Simulation summary

Task: estimate the DFT (r2SCAN) result for an In atom (neighbours O at 2.08, 2.08, 2.29 and 2.38 Å; nearest metal Ga at 3.19 Å; 2.04 Å from the defect) with the most spin in its sphere at an O vacancy (charge +1; the missing O was bonded to 2 In and 1 Ga; nearest metals In at 2.0 Å, In at 2.1 Å, Ga at 2.3 Å, Ga at 3.5 Å and In at 3.8 Å) in melt-quenched amorphous InGaZnO4 (quench rate 270 K/ps) (remark: a learned potential made the glass; this form is never the stable one in HSE06).
Answer: s-orbital spin population in the atom's PAW sphere 0.138 electrons, p-orbital spin population in the atom's PAW sphere 0.081 electrons and d-orbital spin population in the atom's PAW sphere 0.004 electrons